First-principles data

Calculations on nickel atoms randomly occupying aluminum lattice sites in Al (Fm$\bar{3}$m, cubic) (2.9 per 100 lattice sites) with LDA on PBEsol geometries yield a density of states at the Fermi level of 0.41 states/(eV atom).

Calculations on sulfur atoms randomly occupying aluminum lattice sites in Al$_{3}$Sc (Pm$\bar{3}$m, cubic) (2.9 per 100 lattice sites, or 4% of the Al sites) with r²SCAN on PBEsol geometries yield a density of states at the Fermi level of 0.33 states/(eV atom).